First-principles data

melt-quenched amorphous As–Te–Se (37 at.% As, 24 at.% Te and 39 at.% Se)
functional: r²SCAN with HSE06's shift
remark: a learned potential made the glass
refractive index at 1550 nm: 3.412

melt-quenched amorphous As–Se (47 at.% As and 53 at.% Se)
functional: r²SCAN with HSE06's shift
remark: a learned potential made the glass
refractive index at 1550 nm: 2.887

melt-quenched amorphous Ge–Sb–S (27 at.% Ge, 40 at.% Sb and 33 at.% S)
functional: r²SCAN with HSE06's shift
remark: a learned potential made the glass
refractive index at 1550 nm: 4.388

melt-quenched amorphous Ge–Sb–Se (36 at.% Ge, 18 at.% Sb and 46 at.% Se)
functional: r²SCAN with HSE06's shift
remark: a learned potential made the glass
refractive index at 1550 nm: 3.987

melt-quenched amorphous Ge–Te–Se (45 at.% Ge, 39 at.% Te and 16 at.% Se)
functional: r²SCAN with HSE06's shift
remark: a learned potential made the glass
refractive index at 1550 nm: 4.233

amorphous As37Se47S16
functional: r²SCAN with HSE06's shift
remark: a learned potential made the glass
refractive index at 1550 nm: 2.778

melt-quenched amorphous Ge–Sb–Te–Se (31 at.% Ge, 13 at.% Sb, 17 at.% Te and 39 at.% Se)
functional: r²SCAN with HSE06's shift
remark: a learned potential made the glass
refractive index at 1550 nm: 3.631

amorphous Ge34As8Te58
functional: r²SCAN with HSE06's shift
remark: a learned potential made the glass
refractive index at 1550 nm: 4.414

melt-quenched amorphous Ge–Sb–Se (13 at.% Ge, 39 at.% Sb and 48 at.% Se)
functional: r²SCAN with HSE06's shift
remark: a learned potential made the glass
refractive index at 1550 nm: 3.817

amorphous Ge41Te30Se29
functional: r²SCAN with HSE06's shift
remark: a learned potential made the glass
refractive index at 1550 nm: 3.981

melt-quenched amorphous Ag–Ge–Sb–Te (20 at.% Ag, 21 at.% Ge, 29 at.% Sb and 30 at.% Te)
functional: r²SCAN with HSE06's shift
remark: a learned potential made the glass
refractive index at 1550 nm: 5.500

melt-quenched amorphous Ge–Sb–Se (18 at.% Ge, 21 at.% Sb and 61 at.% Se)
functional: r²SCAN with HSE06's shift
remark: a learned potential made the glass
refractive index at 1550 nm: 2.899

amorphous Ge22Sb13Te65
functional: r²SCAN with HSE06's shift
remark: a learned potential made the glass
refractive index at 1550 nm: 4.961

melt-quenched amorphous Ge–Sb–Te–Se (18 at.% Ge, 15 at.% Sb, 51 at.% Te and 16 at.% Se)
functional: r²SCAN with HSE06's shift
remark: a learned potential made the glass
refractive index at 1550 nm: 4.093

melt-quenched amorphous Ge–Sb–Te (5 at.% Ge, 25 at.% Sb and 70 at.% Te)
functional: r²SCAN with HSE06's shift
remark: a learned potential made the glass
refractive index at 1550 nm: 5.154

amorphous Ge9Se72Te19
functional: r²SCAN with HSE06's shift
remark: a learned potential made the glass
refractive index at 1550 nm: 3.022

melt-quenched amorphous As–Te (49 at.% As and 51 at.% Te)
functional: r²SCAN with HSE06's shift
remark: a learned potential made the glass
refractive index at 1550 nm: 4.421

amorphous Ge42As13Te45
functional: r²SCAN with HSE06's shift
remark: a learned potential made the glass
refractive index at 1550 nm: 4.701

amorphous Sb19Ge12Te69
functional: r²SCAN with HSE06's shift
remark: a learned potential made the glass
refractive index at 1550 nm: 4.834

melt-quenched amorphous Si–Sb–Te–Se (21 at.% Si, 20 at.% Sb, 37 at.% Te and 22 at.% Se)
functional: r²SCAN with HSE06's shift
remark: a learned potential made the glass
refractive index at 1550 nm: 3.043

melt-quenched amorphous AsSeS (atomic ratio As:Se:S = 40:10:50)
functional: r²SCAN with HSE06's shift
remark: a learned potential made the glass
refractive index at 1550 nm: 2.552

melt-quenched amorphous Ge–Te–Se (21 at.% Ge, 36 at.% Te and 43 at.% Se)
functional: r²SCAN with HSE06's shift
remark: a learned potential made the glass
refractive index at 1550 nm: 3.019

melt-quenched amorphous Ge–As–S (35 at.% Ge, 26 at.% As and 39 at.% S)
functional: r²SCAN with HSE06's shift
remark: a learned potential made the glass
refractive index at 1550 nm: 3.221

amorphous Ge40Sb29Se31
functional: r²SCAN with HSE06's shift
remark: a learned potential made the glass
refractive index at 1550 nm: 4.629

amorphous Ge28Sn6Te45Se21
functional: r²SCAN with HSE06's shift
remark: a learned potential made the glass
refractive index at 1550 nm: 4.084

melt-quenched amorphous Ge–Sb–Te (7 at.% Ge, 40 at.% Sb and 53 at.% Te)
functional: r²SCAN with HSE06's shift
remark: a learned potential made the glass
refractive index at 1550 nm: 5.120

melt-quenched amorphous Si–As–Sb–Se (9 at.% Si, 21 at.% As, 40 at.% Sb and 30 at.% Se)
functional: r²SCAN with HSE06's shift
remark: a learned potential made the glass
refractive index at 1550 nm: 4.229

melt-quenched amorphous Ga–Ge–Te–Se (20 at.% Ga, 34 at.% Ge, 30 at.% Te and 16 at.% Se)
functional: r²SCAN with HSE06's shift
remark: a learned potential made the glass
refractive index at 1550 nm: 3.883